With B2GP-PLYP-D3(BJ)//ωB97X-D3(BJ), we obtain for the gas-phase dissociative ionization e⁻ + Nb(NtBu)(NEt2)2 → Nb(NtBu)(NEt2)⁺ (rearranged) + NEt2 + 2 e⁻ (remark: not checked against measurements) a minimum energy thermochemically required for the reaction at 0 K of 9.17 eV. With B2GP-PLYP-D3(BJ)//ωB97X-D3(BJ), we obtain for the dissociative attachment process e + SiHBr2 → H⁻ + SiBr2 in the gas phase (remark: not checked against measurements) a minimum energy thermochemically required for the reaction at 0 K of 1.50 eV. With CCSD(T)//ωB97X-D3(BJ), we obtain for the gas-phase ion-pair formation e⁻ + WCpH2 → WH2⁺ (rearranged) + Cp⁻ + e⁻ (remark: not checked against measurements; a ground state's spin is unsure) a minimum energy thermochemically required for the reaction at 0 K of 10.68 eV. Calculations on the gas-phase ion-pair formation e⁻ + TiMe2 → TiMe⁺ + CH3⁻ + e⁻ with CCSD(T)//ωB97X-D3(BJ) (remark: not checked against measurements) yield a minimum energy thermochemically required for the reaction at 0 K of 9.14 eV.